Calculated properties

Calculations on In substituting for Zr in amorphous Zr<sub>41</sub>Si<sub>11</sub>N<sub>48</sub> (averaged over the different sites) with PBEsol on r2SCAN geometries (remark: not checked against measurements; a learned potential made the glass; some hops differ from the host atom's; other atoms move most in some hops; sites were chosen for an easy hop of the host's atom) yield an E<sub>a</sub>(vacancy hop) − E<sub>a</sub>(Zr self-hop), from barrier difference minus vacancy binding of -1.55 eV. Calculations on an O atom (bonded to 1 Ga at 1.82 Å and 2 Zn at 2.00 to 2.05 Å; 2.6 Å from the defect's centre; 6.8 Å into the amorphous InGaZnO4 from the interface) at W on Ga's site with added H (charge +3; spin moment 1 μB; 6.8 Å into the amorphous InGaZnO4 from the interface) in a stack of amorphous InGaZnO<sub>4</sub> with an amorphous SiO<sub>2</sub> overlayer with HSE06 ΔSCF (remark: atoms' shifts narrowly missed their lab check; one small model of the interface; the mean of any spin-split line; includes a wider rearrangement of the stack; an unsure alignment) yield an O 1s chemical shift from the average binding energy in the bulk-like region of the amorphous InGaZnO<sub>4</sub> in the absence of the defect of 0.88 eV. With PBEsol, we obtain for a random distribution of Rh on the Ni sublattice of nickel silicide (NiSi) in Pnma, orthorhombic (3.1 defects per 100 lattice sites, i.e. 6% of the Ni sublattice) a typical Rh–Rh nearest-neighbor distance of 4.14 Å, a typical separation of Rh from its nearest Ni neighbour of 2.69 Å, a typical separation of Rh from its nearest Si neighbour of 2.32 Å, a typical Ni–Ni nearest-neighbor distance of 2.66 Å, a typical separation of Ni from its nearest Si neighbour of 2.27 Å and a typical Si–Si nearest-neighbor distance of 2.64 Å. With rev-vdW-DF2 with spin-orbit coupling, we obtain for a stack of two MoSSe monolayers with opposing dipoles (S-Mo-Se/Se-Mo-S) in the AbA BcB arrangement (layers pressed together at 1 GPa, registry given from bottom to top, anions as capital letters) (remark: not checked against measurements) an energy splitting of the two highest occupied bands at K of 63 meV and a change in average atomic-site electrostatic potential from the bottom layer to the top layer of -47.7 mV. With r2SCAN+rVV10, we obtain for the reaction C=C + HBr → C(Br)-CH of one molecule with one C=C bond in hydrogen-containing amorphous carbon (36 at.% H, cell formula C<sub>96</sub>H<sub>54</sub>) (at one 1.34 Å bond picked as typical, with the attacked C bonded to 1 H and 2 C, and the double bond's other C to 3 C at angles of 113° and 127° to the bond) (remark: the glass is a bond-switching model) a calculated gamma-point energy gap of the simulation cell before exposure to the molecule of 2.74 eV, a calculated zone-centre energy gap of the cell before the neighbouring molecule reacts of 2.76 eV and a calculated Γ–Γ gap of the periodic cell in the product configuration of 2.82 eV. With one-shot HSE06 on r2SCAN+rVV10 orbitals and geometries, we obtain for a free-standing (-111) slab of monoclinic (P21/c) ZrO<sub>2</sub> with 6 cation layers (2 La_Zr and 1 V_O in a bare 2×1 cell of 89 Å², dopants in the first subsurface cation layer) (remark: not checked against measurements; the k-mesh can miss a band edge) an ionization potential (IP) at the face nearest the dopants of 7.40 eV, an ionization energy at the surface far from the dopants of 7.58 eV, an E<sub>EA</sub> at the dopant-side face of 2.54 eV, a surface electron affinity on the side of the slab furthest from the dopant atoms of 2.71 eV and a calculated energy gap (counting any surface states) of 4.9 eV. Calculations on the band of the Si-C stretch of CH3 bonded to Si (one mode per cell) at the reacting site after the step SiMe3(NMe2) → SiMe3* + NMe2* on Mo(110) (clean) (in-plane cell area of 1.1 nm²) with PBEsol (remark: such values missed their lab check in r2SCAN+rVV10; the product may have lower forms) yield a band position (harmonic approximation) of 645 cm-1. Calculations on the aqueous cleavage of the Si-N bond of Si(OPO(OH)2)(OH)2-NHSiH3 (a cluster model of nitride in phosphoric acid) by HO2⁻ (keeping its O-O bond) (3 additional explicit water molecules, 1 M etchant, associative mechanism) with ωB97M-V/C-PCM//B3LYP-D4 (remark: this method missed its lab check; ωB97M-V's Si-N barriers are far below those from measured etch rates) yield an activation free energy at 25 °C (largest rise from the reactants or any earlier minimum) of 69.5 kJ/mol and a decadic logarithm of the Eyring–Polanyi rate per bond in s⁻¹ at 25 °C with etchant at 1 mol dm⁻³ of 0.6. With optB88-vdW//rev-vdW-DF2, we obtain for the reaction CH3CH2I* → CH3CHI* + H* on W(110) (remark: the same calculation in rev-vdW-DF2 missed its lab check; the path may rise further; only an estimate, as no saddle converged; a reactant or product has no intact minimum; further bonds break past the saddle) an E<sub>TS</sub> − E<sub>IS</sub>, with the adsorbed reactant as initial state of 0.12 eV and an E<sub>TS</sub> relative to the gas-phase reactant of -1.20 eV. Calculations on an O atom (bonded to 1 Ga and 2 Zn at 1.88 to 2.05 Å) in amorphous GaZnO_x (Ga/Zn = 2/1) (non-defective cell, melt-quench realization 4) with HSE06 on r2SCAN geometries (remark: such values missed their lab check; a learned potential made the glass) yield a ¹⁷O quadrupole coupling C_Q (eQV_zz/h) of -3.05 MHz. With r2SCAN+rVV10 with HSE06 band edges, we obtain for C on S's site in Ge4SeS3 in P-1 (an ordered alloy, on the 2i site with 3 Ge neighbours at a mean 2.43 Å, in the growth that favours it most, with chemical potentials relative to the elements of 0 eV for C and -0.6 eV for S) (remark: not checked against measurements) a midgap formation energy of 2.64 eV. Calculations on In-doped MgZnO<sub>2</sub> (Pmc2₁), 12.5% In_Zn, 2.6×10²¹ cm⁻³ (ordered alloy phase, periodic dopants in the neutral charge state, undoped r2SCAN lattice vectors, spin-orbit effects omitted) with HSE06 on r2SCAN geometries (remark: not checked against measurements) yield a doping-induced valence band edge shift (aligned at the host cores) of -0.116 eV, an unfolded spectral weight of the valence band maximum of 95 %, an atom-projected weight of In at the valence band edge E<sub>V</sub> of 0.3 %, a CBM energy of the doped crystal relative to the pristine CBM, after alignment at the host cores of -0.662 eV, a spectral weight P<sub>Km</sub>(k) of the conduction band edge state of 95 % and an In character of the CBM of 17 %. Calculations on a single Cr atom adsorbed on monolayer 1T-ZrS<sub>2</sub> with rev-vdW-DF2 (remark: the same calculation in r2SCAN+rVV10 missed its lab check on barriers; a closer site of lower spin may have been missed) yield a surface migration energy by the hopping mechanism, easiest direction of 0.733 eV. With PBE0-D3(BJ)/SMD//B3LYP-D4 with 12 explicit outer waters, we obtain for the ligand exchange [Hf(OH)<sub>4</sub>(H<sub>2</sub>O)<sub>2</sub>] + C<sub>7</sub>H<sub>5</sub>NO<sub>4</sub> → [Hf(C<sub>7</sub>H<sub>3</sub>NO<sub>4</sub>)(OH)<sub>2</sub>(H<sub>2</sub>O)<sub>2</sub>] + 2 H<sub>2</sub>O in water (ligand, in any protonation state: dipicolinate) (remark: not checked against measurements, and ωB97M-V/SMD's mean absolute error on binding constants is 2.5 log units) a log K at 25 °C of 20.2. Calculations on a substrate-free layer, 3.09 nm thick, parallel to the (100) plane of osmium silicide (OsSi) in Pm-3m, cubic (21 atomic layers thick, Si-terminated top and bottom, current in the [010] direction at 300 K, site-projected within atomic spheres) with r²SCAN (remark: magnetic here, unlike the bulk, perhaps spuriously; functionals differ widely on its moments; another spin state competes) yield a layer-resolved ballistic conductance fraction (layer 7 from the top, Si plane) of 1.5 %, a layer-resolved ballistic conductance fraction (layer 8 from the top, Os plane) of 5.2 %, a layer-resolved ballistic conductance fraction (layer 9 from the top, Si plane) of 1.5 %, a layer-resolved ballistic conductance fraction (layer 10 from the top, Os plane) of 5.2 % and a layer-resolved ballistic conductance fraction (layer 11 from the top, Si plane) of 1.5 %. Calculations on C on Si's site next to Hf on Si's site in β-Si3N4 in P63/m (in its lowest form at each charge) with HSE06 (remark: the supercell may bias an open shell's anisotropy; not checked against measurements) yield a thermodynamic transition level ε(0/-1) relative to the valence band maximum at a hydrostatic volumetric strain of -1.5% of 3.535 eV, a thermodynamic transition level ε(0/-1) relative to the valence band maximum at a hydrostatic volumetric strain of +1.5% of 3.475 eV, a Fermi level above E<sub>V</sub> at which the stable charge state changes between 0 and -1, with -2% biaxial strain in the (001) plane of 3.546 eV, a Fermi level above E<sub>V</sub> at which the stable charge state changes between 0 and -1, with +2% biaxial strain in the (001) plane of 3.473 eV, a (0/-1) charge transition level above the VBM at -1% strain under uniaxial stress along [100], most favorable defect orientation of 3.484 eV and a (0/-1) charge transition level above the VBM at +1% strain under uniaxial stress along [100], most favorable defect orientation of 3.459 eV. Calculations on the reaction ZrCp2Cl* → ZrCpCl* + (Cp)* on Si-terminated ZrSi2(021) (axes c < a < b) with RPBE//rev-vdW-DF2 (remark: DFT didn't follow the whole path) yield an E<sub>TS</sub> − E<sub>IS</sub>, with the adsorbed reactant as initial state of 1.17 eV. With LDA, we obtain for (Ga, V)-codoped t-Hf<sub>0.5</sub>Zr<sub>0.5</sub>O<sub>2</sub> (P42/nmc) with dopants on 9.38% and 9.38% of cation sites, respectively (σ = 0, single SQS configuration, Hf<sub>13</sub>Zr<sub>13</sub>Ga<sub>3</sub>V<sub>3</sub>O<sub>64</sub>) (remark: the same calculation in r2SCAN+rVV10 missed its lab check; the tetragonal cell is distorted, and is tetragonal only on average) an energy above the polar orthorhombic phase (Pca2_1) of -35.6 meV per formula unit. With RPBE//rev-vdW-DF2, we obtain for the reaction SiH2I2* → SiH2I* + I* on Si-terminated TaSi2(10-12) precovered with 3.9 N(CH3)2 per nm² (1.53 nm² cell) (remark: the layer rearranges into a higher form than its reference, and a lower one may exist; any barrier to entering the layer is left out; only an estimate, as no saddle converged) an E<sub>TS</sub> relative to the gas-phase reactant of 2.58 eV. Calculations on the Ge<sub>Si</sub>–Te<sub>Si</sub> center in diamond cubic Si (M<sub>tot</sub> = 0 μ_B at q = +2, M<sub>tot</sub> = 1 μ_B at q = +1) with HISS (remark: such barriers missed their lab check, and real ones can be far lower) yield an activation barrier for capture of an electron at charge +2, Marcus model of 1.21 eV. Calculations on Ti on Mg's site in Mg3CdTe4 in P-43m (an ordered alloy) with DD-RSH-CAM yield a shortest Ti–Te bond length, q = +1 of 2.73 Å, a magnitude of the Ti displacement from its lattice site for defect charge +1 of 0.00 Å, a shortest Ti–Te bond length, q = 0 of 2.85 Å and a magnitude of the Ti displacement from its lattice site for defect charge 0 of 0.00 Å. Calculations on Ta(NMe2)5 adsorbed on amorphous HfO2 with 6.7 F per nm² (adsorbed as the whole molecule, 0.84 per square nanometre) with r2SCAN+rVV10 (remark: one small patch, and a learned potential made the glass; the surface is metastable, as it has a lower form; a bond of the surface opens) yield a shortest bond length between an H atom of the adsorbate and an Hf atom of the surface of 2.36 Å, a shortest bond length between an N atom of the adsorbate and an Hf atom of the surface of 2.27 Å, a shortest bond length between an Ta atom of the adsorbate and an F atom of the surface of 2.21 Å, a largest change in d(Ta–N) from the free to the adsorbed molecule of 0.352 Å, a largest change in d(C–N) from the free to the adsorbed molecule of 0.038 Å and a largest change in d(C–H) from the free to the adsorbed molecule of -0.011 Å. With r²SCAN, we obtain for an In atom (bonded to 4 O; to 5 O without the defect; 2.33 Å from the defect) at an O vacancy (charge 0; the missing O was bonded to 4 In; nearest metals In at 1.9 Å, In at 2.3 Å, In at 2.6 Å, In at 2.6 Å and In at 2.8 Å) in amorphous In-Ga-Zn-O (In:Ga:Zn = 3:1:1) (remark: such values missed their lab check, which had only other elements; a learned potential made the glass; it may ionize in a larger cell) a ¹¹⁵In C_Q of -348 MHz and a quadrupolar asymmetry of 0.53. Calculations on a Zn atom (bonded to 4 O at 1.95 to 2.14 Å) in amorphous In-Ga-Zn-O (In:Ga:Zn = 4:1:1) (non-defective cell, melt-quench realization 6) with r²SCAN (remark: such values missed their lab check; a learned potential made the glass) yield a C_Q(⁶⁷Zn) of 21.3 MHz and a quadrupolar asymmetry of 0.25. With r2SCAN on HSE06 geometries, we obtain for Ru<sub>i</sub> in 4H-SiC in P6<sub>3</sub>mc, hexagonal (4H polytype, charge -1, spin 1/2, about C1 symmetry, nucleus: Si with 3 C at 1.85 to 1.96 Å and 1 Ru at 2.16 Å, 2.16 Å from the atom with the most spin) a N↑ − N↓ in the atom's Voronoi cell of 0.031 electrons. Calculations on the reaction Cu* + PMe3(g) → Cu(PMe3)* at a top Cu atom (originally bonded to 3 Br) on CuBr(110) (1.78 nm² cell) with ωB97M-V//r2SCAN+rVV10 (remark: not checked against measurements; the whole slab distorted, so it may not be the real surface) yield a ligand uptake energy (negative = exothermic) of -1.40 eV. With DD-PBE0 on HSE06 geometries, we obtain for Al on Si's site next to interstitial K in alpha-quartz SiO2 in P3221 (charge +1, spin 1/2, about C1 symmetry, nucleus: K with 8 O at 2.42 to 3.09 Å, part of the defect, 3.24 Å from the atom with the most spin) (remark: HSE06, which gave the structure, may spread the hole too far) an e²qQ/h of ³⁹K of -5.94 MHz and a N↑ − N↓ in the atom's Voronoi cell of -0.001 electrons. With r2SCAN+rVV10, we obtain for an N atom (in a molecule with no bond to the surface; bonded to 2 C and Hf; one of 4 alike) of intact adsorbed Hf(NEt2)4 on hydroxylated alpha-phase Al<sub>2</sub>O<sub>3</sub> (0001) with 15.3 × 10¹⁴ bridging OH groups per cm² (coverage 0.73 × 10¹⁴ cm⁻²) a minimum N–C bond length of 1.46 Å, a length of the longest nitrogen–carbon bond of 1.47 Å, a d(N–Hf) of 2.07 Å and a height along the surface normal, measured from the adsorbate-free slab's topmost heavy atom of 3.3 Å. Calculations on a Ga atom (with a share of the trapped electrons; neighbours O at 1.90, 1.93 and 1.95 Å; nearest metal In at 2.60 Å; 1.97 Å from the defect) at an O vacancy holding one H (charge -1; as H on metal; the missing O was bonded to 1 In, 2 Ga and 1 Zn; nearest metals In at 1.6 Å, Ga at 2.0 Å, Ga at 2.1 Å, Zn at 2.7 Å and Ga at 3.5 Å) in amorphous In-Ga-Zn-O (In:Ga:Zn = 2:3:1) with HSE06 ΔSCF on r2SCAN geometries (remark: not checked against measurements; a learned potential made the glass; it may ionize in a larger cell; metals trap two of the electrons, and in HSE06 such forms are almost never as stable as charge +1; without the cell's charged background, about 0.2 eV higher per unit of positive charge) yield an E<sub>B</sub>(Ga 2p) − ⟨E<sub>B</sub>(Ga 2p, defect-free film)⟩ of -1.02 eV. With r2SCAN+rVV10 on rescaled rev-vdW-DF2 geometries, we obtain for substitutional Ir at the Co site 0.2 Å below the Al/Co-terminated CoAl(110) surface (remark: the same calculation in rev-vdW-DF2 missed its lab check on pure metals; the slab may have a lower magnetic state) a substitution energy of Ir for Co relative to solid Ir and ferromagnetic bulk Co of -1.29 eV and an energy of segregation from the corresponding site 4.1 Å deep to this site (negative if favorable) of -0.42 eV. With HSE06 (relaxed in HSE06), we obtain for chlorine substituting for oxygen in amorphous indium gallium oxide with In:Ga = 2:1 (mean value over the sites) (remark: a learned potential made the glass; not checked against measurements; only 4 of 8 sites gave a value; the sites that gave a value needn't be typical; some of the neutral vacancies are shallow in r2SCAN, and may ionise in a larger cell) a Fermi level, counted upwards from the conduction band minimum, at which the ion takes two electrons and parts into a neutral O vacancy and a distant ion (charge +1) of 0.72 eV. With G0W0@r2SCAN + r2SCAN relaxation energies, we obtain for Mn<sub>Te</sub> in α-TeO<sub>2</sub> (remark: less sure for a partly filled d or f shell; the host's gap may be too narrow; not converged with the cell's size; not checked against measurements) a (+3/+2) level relative to the valence band maximum of 0.68 eV.